Calculated properties

## CuTlSbTe3 (P2_1/m)
r2SCAN+rVV10 results
centre of gravity of the occupied Sb 5s states with respect to the Fermi energy: -8.92 eV
number of 5p electrons per antimony atom in filled states: 2.7
number of 5s electrons per tellurium atom in filled states: 1.8
centre of gravity of the occupied Te 5s states with respect to the Fermi energy: -10.97 eV
number of 5p electrons per tellurium atom in filled states: 4.3
centre of gravity of the occupied Te 5p states with respect to the Fermi energy: -2.43 eV

## Sn2InSr8 (C2/m)
r²SCAN results
magnetic moment: 0.06 μ_B/atom

## Ti2Fe3Zn (P63/mmc)
r²SCAN results
on-site magnetic moment m_Ti: -1.13 μB
on-site magnetic moment m_Fe: 2.26 μB
on-site magnetic moment m_Zn: -0.06 μB

## IrS2H (P2_1/m)
r2SCAN+rVV10 results
atomic volume: 16.4 Å³ per atom

## ZrPTe (Immm)
r²SCAN results
elastic shear modulus: 46.6 GPa
Young modulus: 116 GPa
transverse contraction ratio: 0.24
mass density: 5.92 g cm⁻³
incompressibility K: 73.1 GPa
universal anisotropy index (5G_V/GR + KV/KR − 6): 0.75

## Ca6RhCu2 (P21/c)
r²SCAN results
ΔHf: -0.11 eV/atom

## ZnCoY (C2/m)
r²SCAN results
average net Bader charge per Y atom: 1.59 e
average net Bader charge per Co atom: -0.93 e
average net Bader charge per Zn atom: -0.66 e

## Ba2SrS3 (P-3m1)
r2SCAN+rVV10 shifted to the HSE06 gap results
direct optical absorption onset E_onset at 1 μm⁻¹: 3.41 eV
calculated absorption onset energy minus bandgap: 0.26 eV
direct optical absorption onset E_onset at 10 μm⁻¹: 3.63 eV
α_dir(589 nm): 0.00 per μm
photovoltaic efficiency limit of a 0.5 μm film from direct optical transitions: 1.5 %

## C9H11MnN9O2 (C2/c)
r2SCAN+rVV10 results
dE_g/dP: -36.3 meV/GPa
calculated dE_g/d ln V: 0.62 eV
calculated dE_g^dir/d ln V: 0.56 eV
volume dependence of the magnetic moment, ∂ln m/∂ln V: -0.01
incompressibility K: 17.2 GPa

## Ga8Ag3Tb3 (Immm)
r²SCAN results
Tb 5d partial density of states at the Fermi level per eV per Tb atom: 0.41
Ag 4d partial density of states at the Fermi level per eV per Ag atom: 0.049
Ga 4s partial density of states at the Fermi level per eV per Ga atom: 0.029
Ga 4p partial density of states at the Fermi level per eV per Ga atom: 0.12

## CrLi3Na3Br8 (C2/m)
r2SCAN+U+rVV10 results
valence-band effective DOS at 300 K: 7e+19 per cm³
energy separation to the next valence band of the same spin: 1.21 eV
separation of the valence-band edges of the two spin channels: 1.91 eV

## CrPoCl (Pmmn)
r2SCAN+rVV10 results
magnetic moment: 0.00 μ_B/atom

## RhMo4V5 (P4/mmm)
r²SCAN results
average net Bader charge per V atom: 0.74 e
average net Bader charge per Mo atom: -0.63 e
average net Bader charge per Rh atom: -1.20 e

## LaSc3S6 (P21/m)
r²SCAN results
average net Bader charge per La atom: 1.90 e
average net Bader charge per Sc atom: 1.89 e
average net Bader charge per S atom: -1.26 e

## BiIrSb (P2_1/c)
r²SCAN results
E above hull: 0.0 meV/atom
cohesive energy: 4.25 eV/atom
mass density: 12.19 g cm⁻³
formation enthalpy with spin-orbit coupling: -0.213 eV/atom

## EuCsAsS3 (P2_1/c), 151Eu Mössbauer effect
r2SCAN+rVV10 results
Eu isomer shift relative to EuF3: -12.2 mm/s
e²qQ for Eu: 11.33 mm/s
principal EFG component Vzz at the Eu site: 9.02 ×10²¹ V/m²
asymmetry parameter η of the Eu EFG tensor: 0.63

## GaVMo3S8 (R3m)
r²SCAN results
K/μ: 1.84
longitudinal sound velocity vL: 5.81 km/s
transverse speed of sound: 3.26 km/s
average elastic wave velocity vm: 3.63 km/s
θD: 413 K
minimum lattice thermal conductivity κ_min: 1.0 W/(m K)

## Sr2CaV2O8 (R-3m)
r²SCAN results
effective mass of electrons: 2.60 m0

## RuFeY2Si2 (P-4m2)
r²SCAN results
absolute value of the nuclear quadrupole coupling constant of ruthenium: 15.8 MHz
position of the highest-frequency peak in the ruthenium NQR spectrum: 4.56 MHz
principal EFG component Vzz at the Si site: -0.30 ×10²¹ V/m²
asymmetry parameter η of the Si EFG tensor: 0.18

## AlRuCoSi (Pmmm)
r²SCAN results
absolute value of the nuclear quadrupole coupling constant of ruthenium: 17.0 MHz
position of the highest-frequency peak in the ruthenium NQR spectrum: 5.09 MHz
principal EFG component Vzz at the Al site: 1.26 ×10²¹ V/m²
asymmetry parameter η of the Al EFG tensor: 0.67
absolute value of the nuclear quadrupole coupling constant of aluminum: 4.46 MHz
position of the highest-frequency peak in the aluminum NQR spectrum: 1.25 MHz

## Ba2MnPdO6 (R-3m)
r2SCAN+U results
conduction-band effective mass parallel to the ab plane: 3.1 m0
me*[001]: 2.4 m0

## GaZn6CuBa2 (R-3m)
r²SCAN results
optical reflectivity R at 450 nm: 60 %
optical reflectivity R at 550 nm: 60 %
optical reflectivity R at 633 nm: 61 %
optical reflectivity R at 650 nm: 62 %

## Mg2VO5B (Pbam)
r2SCAN+U results
K/μ: 1.79
longitudinal sound velocity vL: 8.96 km/s
transverse speed of sound: 5.07 km/s
average elastic wave velocity vm: 5.64 km/s
θD: 793 K
minimum lattice thermal conductivity κ_min: 2.4 W/(m K)

## CaICl2 (P-1)
r2SCAN+rVV10 results
effective mass of electrons in the layer plane: 0.77 m0
conduction-band density-of-states effective mass: 2.6 m0
conduction band effective density of states Nc at 300 K: 1e+20 per cm³
energy separation to the next conduction band: 2.84 eV
hole effective mass mh*: 3.5 m0
in-plane hole effective mass m*h,∥: 2.3 m0

## NbMn2Al5 (I4/mmm)
r²SCAN results
absolute value of the nuclear quadrupole coupling constant of manganese: 32.9 MHz
position of the highest-frequency peak in the manganese NQR spectrum: 9.87 MHz

## YMgRu (P-62m)
r²SCAN results
number of 4d electrons per yttrium atom in filled states: 2.1
centre of gravity of the occupied Y 4d states with respect to the Fermi energy: -1.81 eV
number of 4d electrons per ruthenium atom in filled states: 7.9
centre of gravity of the occupied Ru 4d states with respect to the Fermi energy: -1.36 eV

## Cr8GaCu3Se16 (R3m)
HSE results
calculated band gap: 0.00 eV

## Ti5Mn3O16 (Cm)
r2SCAN+U results
average net Bader charge per Mn atom: 2.00 e
average net Bader charge per Ti atom: 2.39 e
average net Bader charge per O atom: -1.12 e

## CuNi5 (Cmmm)
r²SCAN results
density of states at the Fermi energy: 1.18 per eV per atom

## C7H8N2OS2 (P-1)
r2SCAN+rVV10 results
effective mass of electrons at an angle of 17° to the crystallographic c axis: 0.88 m0
me* at 31° from [1−10]: 3.2 m0
me* at 23° from [110]: 3.3 m0

## HfTaFe (I4mm)
r²SCAN results
Im ε_inter at ħω = 3 eV: 20
Im ε_inter at ħω = 5 eV: 10

## Zn3Ag (Pmm2)
r²SCAN results
product of resistivity and electron mean free path along the least favourable axis: 9.68 ×10⁻¹⁶ Ω m²